At the PBEsol ΔSCF on r2SCAN+rVV10 geometries level, a surface Zn atom (bonded to 3 O, and to O of the adsorbate; 1.4 Å below the adsorbate-free surface's top heavy atom) beside the adsorbed product of the step OH* + MeOH → OMe* + H2O on (0001) face of wurtzite-structure ZnO after hydroxylation, carrying 5.6 OH bridges per nm² (adsorbed at an areal density of 0.92/nm²) (remark: the slab has an unscreened polarization field; the slab's own field lowers the top's lines by roughly 0.2 eV against the substrate's; the product may have lower forms) shows a Zn 2p3/2 core-level shift with respect to the substrate line of 0.20 eV.